According to GGA-PBEsol, Ru₂Co₃Au₃ [P4mm] has a formation enthalpy of 0.33 eV atom⁻¹. According to MACE-MPA-0 (machine-learned potential), Ca2HfO4 [Pbam] has a formation enthalpy of -3.42 eV atom⁻¹. At the revPBE level, RuNi [P4/mmm] shows a formation enthalpy of 0.16 eV atom⁻¹. According to MACE-MPA-0 (machine-learned potential), W2HfVS8 [Pmm2] (remark: doubtful: it includes the strain energy of another functional's geometry) has a formation enthalpy of -0.90 eV atom⁻¹. At the GGA-PBEsol level, GaAlBi2 [P3m1] shows a formation enthalpy of 0.10 eV atom⁻¹. At the GGA-PBE level, Zr₂TiCr₁₂Fe [P6̄m2] shows a formation enthalpy of 0.42 eV atom⁻¹. At the PBEsol+D3(BJ) level, ordered Al₀.₅Ga₀.₅As [Cm] (Cm chemical order, 50% hetero-pairs) (remark: doubtful: it includes the strain energy of another functional's geometry) shows a formation enthalpy of -0.32 eV atom⁻¹. According to GGA-PBE, Sn₂ScIn [Fm3̄m] has a formation enthalpy of -0.07 eV atom⁻¹. At the vdW-DF level, Sc₃YIn₂Ga₃P₉ [P31m] (remark: doubtful: it includes the strain energy of another functional's geometry) shows a formation enthalpy of -0.54 eV atom⁻¹. At the PET-OMat-S (machine-learned potential) level, HfSiC₂ [P3m1] shows a formation enthalpy of -0.14 eV atom⁻¹. At the GGA-PBEsol level, Fe₂N₃ [P3̄m1] shows a formation enthalpy of 0.08 eV atom⁻¹. According to r²SCAN+rVV10, ordered TaW₀.₂₅Mo₀.₇₅N₂ [C2/m] (remark: doubtful: it includes the strain energy of another functional's geometry) has a formation enthalpy of -0.88 eV atom⁻¹.